First-principles data

r²SCAN+rVV10 predicts that the etch step (*Si)3SiF + H2O(g) + H2O(g) → (*Si)3Si(OH) + HF(g) + H2O(g) (H2O replacing F, with a second H2O as the proton's relay) on Si(111) with one F on each top Si atom (in-plane supercell area: 1.15 nm2) has a silicon-oxygen distance in the transition-state geometry, for the bond that forms of 1.70 Å, an oxygen-hydrogen distance in the transition-state geometry, for the bond that forms of 0.99 Å, a fluorine-hydrogen distance in the transition-state geometry, for the bond that forms of 1.21 Å, an O-H interatomic distance at the saddle point, shorter of two bonds the reaction breaks of 1.15 Å, an O–H distance at the saddle point, longer of two bonds broken by the reaction of 1.79 Å and a r(Si-F) at the TS, bond broken of 2.02 Å.
r²SCAN+rVV10 gives the etch step (*O)Si(OH)3 + H2O(g) → *OH + Si(OH)4(g) (H2O breaking the last Si-O back bond, with a neighbouring group of the surface as the proton's relay; once the site has reacted with 1 H2O) on amorphous SiO2 with 4.1 OH per nm² (at a site where one Si atom starts bonded to O at 1.61, O at 1.62, O at 1.63, O at 1.64 Å, 1.45 nm² cell) (remark: one patch of a glass that a learned potential made; one site of one small amorphous model; the surface is metastable, as it has a lower form) a silicon-oxygen distance in the transition-state geometry, for the bond that forms of 1.78 Å, a O-H distance at the transition state (a bond that the reaction forms, shorter of two) of 1.09 Å, a O-H distance at the transition state (a bond that the reaction forms, longer of two) of 1.31 Å, an O-H interatomic distance at the saddle point, shorter of two bonds the reaction breaks of 1.10 Å, an O–H distance at the saddle point, longer of two bonds broken by the reaction of 1.36 Å and a r(Si-O) at the TS, bond broken of 2.13 Å.